PBE+D3(BJ) run on BiSbSeTe₂ (space group C2/m) finished: E_form = -0.24 eV/atom
r²SCAN+D3(BJ) run on 2H-WSSe, 2D sheet, 1 monolayer (remark: doubtful) finished: valence band maximum below the vacuum level = 5.97 eV
LDA run on alpha-lithium gallium oxide, neutral lithium-on-gallium antisite, 28-atom supercell, referenced to the pure elements finished: E_f = 4.08 eV
PBEsol run on NaSrAs (space group P-62m), Se substituting for As (next to 6 Na and 3 Sr), 1 in 9 finished: cell parameter a = 7.821 Å, cell length c = 4.551 Å, average distance from the dopant site to its 9 nearest neighbors = 3.090 Å, relative change in mean atomic volume = 1.032 %
PBE+D3(BJ) run on A7 P (space group R-3m) finished: cell parameter a = 3.426 Å, cell length c = 8.804 Å, density = 3.448 g/cm³, mean nearest-neighbour distance = 2.295 Å, mean separation ⟨d⟩ between phosphorus and its 3 closest neighbors = 2.295 Å; vs experiment: P (white (cubic), I-43m): density = 1.82 g/cm³
r2SCAN run on CoNiSi₄ (space group R3̄m), (101̄0) surface plane, 5.4 Å thick layer finished: γ_surf = 1.96 J m⁻²
PBE run on GaAlO₃ (space group R3c), (112̄0) surface plane, 4.9 Å thick layer finished: γ_surf = 1.46 J m⁻²
PBEsol run on ordered GaAs₀.₇₅P₀.₂₅ (space group P4̄3m), neutral arsenic-on-gallium antisite, supercell of 32 atoms finished: mean outward displacement of first-shell atoms from the defect site = 0.133 Å, maximum host-atom displacement = 0.218 Å